DFT results

[r²SCAN] amorphous 2:1:2 indium-gallium-zinc oxide, O atom (bonded to 2 In, 1 Ga and 1 Zn; 2.60 Å from the defect) at an O vacancy holding one H (charge -1; as H on metal; the missing O was bonded to 2 In and 2 Zn; nearest metals Zn at 2.0 Å, In at 2.1 Å, In at 2.3 Å, Zn at 2.4 Å and Ga at 2.7 Å) (remark: not checked against measurements; a learned potential made the glass; it may ionize in a larger cell; metals trap two of the electrons, and in HSE06 such forms are almost never as stable as charge +1; without the cell's charged background, about 0.2 eV higher per unit of positive charge; with the core hole its sign may differ): O 1s binding energy shift in the initial-state approximation, relative to the O mean in the pristine film = 0.30 eV, initial-state oxygen 1s core-electron binding energy minus that of the same atom without the defect = -0.01 eV
[transition-state theory on optB88-vdW//r2SCAN+rVV10 (no better than guessing on published processes)] bare Mo(110) versus AlN(0001), with NH2 on three in four of the top Al atoms and NH3 on the rest, initial uptake of MoCl5 with no inhibitor, 10 Pa precursor partial pressure (remark: r2SCAN+rVV10 missed its lab check on sticking probabilities; first steps on ideal surfaces, not a film's selectivity; this approach missed its lab check on selectivity; uptake on AlN may be too low; uptake on Mo(110) may be too high): log10 of the ratio of the uptake rate on Mo(110) to that on AlN at 250 °C = 2.9, log10 of the ratio of the uptake rate on Mo(110) to that on AlN at 400 °C = 3.4, log10 of the ratio of the uptake rate on Mo(110) to that on AlN at 550 °C = 3.6
[r2SCAN with semicore states] amorphous In-Ga mixed oxide with a molar In-to-Ga ratio of 1:1, O atom (bonded to 1 In and 2 Ga at 1.83 to 2.16 Å), quenched structure 4, no defects (remark: such values missed their lab check; a learned potential made the glass): C_Q(¹⁷O) = 5.85 MHz
[r2SCAN+rVV10] rocksalt-structured GaN with substitutional Sc at a cation fraction of 8.33%, fully relaxed, single Ga44Sc4N48 SQS: lattice constant a = 4.237 Å